Computed values

| Formula | Space group | Case | Theory | Remark | Result |
|---|---|---|---|---|---|
| hexagonal MgHfTaN3 | P63mc | - | r2SCAN | - | magnetization M 0.00 μB/atom |
| orthorhombic BaSiO3 | P212121 | - | r2SCAN | - | computed VBM–CBM gap 5.36 eV |
| Cs3AsTe3 | P213 | - | r2SCAN+rVV10 | - | bulk modulus 10 GPa |
| rhombohedral ordered Hg0.125Cd0.875S2 | R-3 | - | r2SCAN+rVV10 | - | enthalpy of formation -0.45 eV/atom |
| rhombohedral Co5Si9P | R3m | - | r2SCAN | - | enthalpy of formation -0.39 eV/atom |
| triclinic CaLaNiNbO6 | P-1 | - | a learned potential, harmonic, on a structure that the potential relaxed and DFT didn't | - | frequency of the softest zone-centre optic mode with a machine-learning interatomic potential (negative when imaginary) 93 cm^-1; highest zone-centre mode wavenumber from an ML force field neglecting LO/TO splitting 776 cm^-1; lowest phonon frequency at cell-doubling wavevectors from a machine-learning potential (negative if imaginary) 57 cm^-1; wavenumber of the largest imaginary mode from a machine-learned force field (written as negative, 0 if absent) 0 cm^-1; maximum phonon frequency (machine-learning potential) 779 cm^-1; average vibrational frequency calculated with a machine-learned force field 332 cm^-1 |
| rhombohedral Ni2MnS3 | R-3c | - | r2SCAN | - | crystal density 4.96 g/cm3; formation energy with respect to competing phases 32 meV/atom; cohesive energy 4.23 eV/atom |
| trigonal Hf4C3Cl2 | P-3m1 | - | r2SCAN | - | crystal density 9.60 g/cm3; formation energy with respect to competing phases 13 meV/atom; cohesive energy 7.07 eV/atom; DOS(E_F) 0.14 per eV per atom |
| monoclinic CsCoMn2O6 | C2/m | - | r2SCAN+U | - | crystal density 4.43 g/cm3; formation energy with respect to competing phases -68 meV/atom |
| tetragonal NbCu | P4/nmm | - | a learned potential, on a structure that the potential relaxed and DFT didn't | - | volume after relaxation with a machine-learning interatomic potential instead of DFT 15.13 Å³/atom; MLFF formation energy E_form of the MLFF-optimised structure without DFT re-optimisation 0.170 eV/atom; MLIP energy above competing phases (MLIP-relaxed structure, no DFT relaxation) 170 meV/atom |
| rhombohedral Li2PdC6 | R-3m | - | HSE06, of the electrons alone, at long wavelengths | - | birefringence Δn 0.245; refractive index n 1.957 |
| monoclinic Bi4TaV3O16 | C2 | - | r2SCAN+U | - | enthalpy of formation -2.15 eV/atom |
| cubic LiHf3N4 | Pm-3m | - | r2SCAN | - | root-mean-square Fermi speed ⟨v_F²⟩^(1/2) 10.31 10⁵ m/s; plasma frequency ω_p along a 5.35 eV; ω_p,b 5.35 eV; c-axis plasma frequency 5.35 eV |
| cubic ordered W0.75Mo0.25(210) surface | Pm-3n | - | r2SCAN+rVV10 | - | surface energy 3.91 J/m2 |
| orthorhombic Zr3NbN2(010) surface | Amm2 | - | PBEsol | - | surface energy 2.34 J/m2 |
| CaTiN2 | I-42d | (102) surface | r2SCAN | perhaps lowered by a distortion | surface energy 1.66 J/m2 |
| monoclinic Na2CuAuO4 | P2/m | - | r2SCAN+U | - | crystal density 6.16 g/cm3; formation energy with respect to competing phases 38 meV/atom |
| tetragonal ZnPt4S5 | I-4m2 | - | r2SCAN | - | shear modulus 33 GPa; Young's modulus 90 GPa |
| orthorhombic PbPtS3(103) surface | Pnma | - | r2SCAN+rVV10 | - | surface energy 0.53 J/m2 |
| Ga6O3N4 | Imm2 | (100) surface | r2SCAN | - | surface energy 1.54 J/m2 |
| rhombohedral ordered Sn0.5Ge0.5Te | R3m | temperature: 300 | Boltzmann equation in r2SCAN+rVV10 | - | average κ_L at 300 K (BTE, r2SCAN) 3.27 W/(m·K); lattice contribution to the thermal conductivity along the least conducting axis at 300 K, calculated by solving the BTE with the r²SCAN functional 0.61 W/(m·K); κ_L,max/κ_L,min at 300 K (r2SCAN, BTE) 7.51; average frequency-normalised phonon linewidth at 300 K (Boltzmann transport, r2SCAN) 1.57 %; relative coherence contribution to the lattice thermal conductivity at 300 K (BTE, r2SCAN) 1.50 % |
| 3R delafossite YCuO2 | - | - | r2SCAN+rVV10 | - | magnetization M 0.00 μB/atom |
| monoclinic Zr2Ta2O9 | Pm | - | HSE06 | - | magnetization M 0.00 μB/atom |
| orthorhombic Pt2Ag5H4(010) surface | Cmmm | - | r2SCAN+D4 | - | electron work function 4.58 eV |